At the optB88-vdW//rev-vdW-DF2 level, surface-bound AlH2Cl on aluminum-terminated NiAl(100) (remark: the same calculation in rev-vdW-DF2 missed its lab check on binding energies) shows a harmonic free energy of adsorption at 10 Pa and 200 °C of -1.37 eV, a harmonic free energy of adsorption at 10 Pa and 300 °C of -1.12 eV and a harmonic free energy of adsorption at 10 Pa and 400 °C of -0.87 eV.

According to r2SCAN+rVV10//rev-vdW-DF2, AlH2Cp adsorbed on Al/Cu-terminated θ-CuAl2(101) (remark: the same calculation in rev-vdW-DF2 missed its lab check on binding energies) has a harmonic free energy of adsorption at 10 Pa and 200 °C of -0.49 eV, a harmonic free energy of adsorption at 10 Pa and 300 °C of -0.22 eV and a harmonic free energy of adsorption at 10 Pa and 400 °C of 0.04 eV.

According to rev-vdW-DF2, Ru(chd)(CO)3 adsorbed on Ru/Si-terminated CsCl-type RuSi(110) (chd: 1,3-cyclohexadiene) (remark: this method missed its lab check on binding energies) has a harmonic free energy of adsorption at 10 Pa and 200 °C of -0.33 eV, a harmonic free energy of adsorption at 10 Pa and 300 °C of -0.02 eV and a harmonic free energy of adsorption at 10 Pa and 400 °C of 0.28 eV.

According to optB88-vdW//rev-vdW-DF2, adsorbed cyclo[CH(CH3)CH2CH2CH2CH2] on Al-terminated ZrAl3(110) in the D0₂₃ structure (remark: the same calculation in rev-vdW-DF2 missed its lab check on binding energies) has a harmonic free energy of adsorption at 10 Pa and 200 °C of 0.59 eV, a harmonic free energy of adsorption at 10 Pa and 300 °C of 0.83 eV and a harmonic free energy of adsorption at 10 Pa and 400 °C of 1.06 eV.

At the optB88-vdW//rev-vdW-DF2 level, RhCl(PF3)2 adsorbed on the Rh(100) surface (remark: the same calculation in rev-vdW-DF2 missed its lab check on binding energies; a bond is so stretched that an adsorbate may be little more than its pieces; some starts fell apart, so it may be short-lived) shows a harmonic free energy of adsorption at 10 Pa and 200 °C of -2.65 eV, a harmonic free energy of adsorption at 10 Pa and 300 °C of -2.38 eV and a harmonic free energy of adsorption at 10 Pa and 400 °C of -2.11 eV.

At the r2SCAN+rVV10//rev-vdW-DF2 level, CH3CHCH2 adsorbed on the Al/Ru-terminated RuAl(110) surface (remark: the same calculation in rev-vdW-DF2 missed its lab check on binding energies; the slab's lower magnetic state isn't used) shows a harmonic free energy of adsorption at 10 Pa and 200 °C of -0.27 eV, a harmonic free energy of adsorption at 10 Pa and 300 °C of -0.01 eV and a harmonic free energy of adsorption at 10 Pa and 400 °C of 0.26 eV.

According to rev-vdW-DF2, SiFI3 adsorbed on the Co/Si-terminated CoSi2(110) surface (remark: this method missed its lab check on binding energies) has a harmonic free energy of adsorption at 10 Pa and 200 °C of 0.31 eV, a harmonic free energy of adsorption at 10 Pa and 300 °C of 0.57 eV and a harmonic free energy of adsorption at 10 Pa and 400 °C of 0.84 eV.

At the r2SCAN+rVV10//rev-vdW-DF2 level, SiCl3F adsorbed on Si-terminated ZrSi2(021) (axes c < a < b) (remark: the same calculation in rev-vdW-DF2 missed its lab check on binding energies) shows a harmonic free energy of adsorption at 10 Pa and 200 °C of 0.84 eV, a harmonic free energy of adsorption at 10 Pa and 300 °C of 1.08 eV and a harmonic free energy of adsorption at 10 Pa and 400 °C of 1.31 eV.